Simulation summary

With HSE06+BSE, we obtain for ScZrTaO6 in P42nm (at 20 GPa) a refractive index at λ = 589 nm from the Bethe–Salpeter equation of 2.322.